DFT results

According to TM, a (0001) slab of MoTa4 [R-3m] (d_slab = 14.1 Å) has a work function of 3.70 eV.
At the DFT (LDA) level, the (100) surface of PdAu2Zn6 [C2/m] (8.3 Å film) shows a work function of 4.24 eV.
According to DFT-PBEsol, a (10-10) slab of Sn3PtRh2La3 [P-62m] (d_slab = 6.5 Å) has a work function of 2.62 eV.
At the DFT (LDA) level, a (010) slab of MoV [Pmmn] (d_slab = 13.0 Å) shows a work function of 5.15 eV.
According to DFT-r2SCAN, a (100) film of TaWAu (about 8 Å thick) has a work function of 4.26 eV.
According to mBEEF, a (001) slab of GaTi2 [Cmcm] (d_slab = 11.3 Å) has a work function of 4.30 eV.
According to DFT (LDA), the (10-10) surface of Ca4In3 [R-3] (8.3 Å film) has a work function of 2.61 eV.
According to HISS, a (100) thin film of Co2Ge (thickness t ≈ 7 Å) (remark: doubtful: the run may have ended in a false, metastable or unconverged electronic or spin state) has a work function of 4.59 eV.
At the r2SCAN+SOC level, the (100) surface of SrAuP [Immm] (6.4 Å film) shows a work function of 3.58 eV.
At the DFT-PBEsol level, the (11-20) surface of SrCa2Mg2Ga2 [R-3m] (12.1 Å film) shows a work function of 3.40 eV.
According to DFT-r2SCAN, the (110) surface of Ir4CoAl5 [P4/mmm] (6.3 Å film) (remark: doubtful) has a work function of 5.03 eV.
At the BEEF-vdW level, a (101) slab of La2Mg3Ba [P4/mmm] (d_slab = 11.4 Å) shows a work function of 3.04 eV.
At the r2SCAN+D3(BJ)+SOC level, a (010) slab of Ta2HfC2 [Immm] (d_slab = 8.6 Å) shows a work function of 3.78 eV.
At the mBEEF level, the (10-11) surface of La2Pd6Sn [P-3m1] (11.6 Å film) shows a work function of 2.89 eV.
At the rMS-RPBEl level, a (010) film of Ru2CuAl3 (about 12 Å thick ({110} on the underlying cubic axes), with Ir for the outermost Ru) shows a work function of 4.57 eV.
At the HSE12 level, a (100) slab of GaCoMn [I4mm] (d_slab = 5.9 Å) (remark: doubtful) shows a work function of 3.58 eV.
According to DFT-HSE06, a (100) slab of Al5GaMn4 [C2/m] (d_slab = 17.7 Å) has a work function of 4.43 eV.
According to DFT-PBEsol, a (001) slab of PtSi2 [Pnnm] (d_slab = 12.5 Å) has a work function of 4.84 eV.
At the DFT-r2SCAN level, the (110) surface of ZrPdIn2 [Cmcm] (8.1 Å film) shows a work function of 3.46 eV.
According to vdW-DF2, a (101) slab of GaNb4Ge [P4/mcc] (d_slab = 8.0 Å) has a work function of 4.25 eV.
At the r2SCAN+SOC level, the (110) surface of Ca3Pd2Ag [P4/mmm] (5.0 Å film) shows a work function of 2.62 eV.
According to r2SCAN+D3(BJ), a neutral C vacancy in a sheet of Ta3CSe3 (28-atom cell) has a work function of 4.92 eV.
At the DFT-r2SCAN level, a (10-11) film of Cr8Ru5 (about 8 Å thick, with Ta for the outermost Cr) shows a work function of 4.21 eV.
At the DFT-r2SCAN level, a (110) slab of Sn2GaSb [I-42d] (d_slab = 11.2 Å) shows a work function of 4.28 eV.
At the DFT-PBEsol level, a (11-20) slab of IrMn2N [P-6m2] (d_slab = 4.0 Å) (remark: doubtful: the cell isn't fully relaxed) shows a work function of 4.61 eV.
At the DFT-HSE06 level, the (110) surface of Zr2MnCu [P4/mmm] (6.8 Å film) shows a work function of 3.96 eV.
Experiment gives GaN (P63mc) a work function of 4.1 eV. According to DFT-r2SCAN, a (110) slab of B1 GaN (d_slab = 4.5 Å) (remark: doubtful) has a work function of 4.87 eV.
At the HISS level, an ultrathin sheet of Sn2NbS4Se2 [C2/m] (2 monolayers) (remark: doubtful) shows a work function of 5.74 eV.
According to DFT-HSE06, a (110) slab of ZnScMg2 [P4mm] (d_slab = 4.4 Å) has a work function of 3.40 eV.
When Mo2N (phase not stated) is measured, the work function is 5.33 eV. According to DFT-r2SCAN, a (100) slab of Mo2N [Pmmn] (d_slab = 5.7 Å) has a work function of 4.03 eV.
According to HISS, a (10-10) slab of AuNiPd2 [R-3m] (d_slab = 4.8 Å) has a work function of 5.06 eV.
At the SOGGA level, a (11-20) slab of Nb4B2SnAs [P-6m2] (d_slab = 8.3 Å) shows a work function of 3.93 eV.